- a-InGaZnO4 (low density, 5.53 g/cc), O atom (neighbours Ga at 1.82 Å (which has 3 O), Ga at 1.88 Å (3 O), Zn at 2.01 Å (4 O); 2.4 Å from the defect) at an O vacancy holding one H (charge 0; as H on metal; the missing O was bonded to 1 In and 2 Ga; nearest metals Ga at 1.6 Å, In at 2.1 Å, Ga at 2.4 Å, In at 3.5 Å and Zn at 3.5 Å): LAK on r2SCAN geometries (remark: not checked against measurements; a learned potential made the glass; this form is never the stable one in HSE06) ¹⁷O isotropic hyperfine coupling constant -45.3 MHz, smallest-magnitude principal value of the ¹⁷O hyperfine tensor -34.4 MHz, principal value of A(¹⁷O) with the second-largest magnitude -34.6 MHz, largest-magnitude principal component of the oxygen-17 hyperfine interaction -67.0 MHz